[HISS] hydrogen interstitial in a-InGaZnO4 (remark: a learned potential made the glass; not checked against measurements): standard deviation over samples of the transition level (+1/-1, between each charge's most stable site, counting only the hydride at -1) = 0.10 eV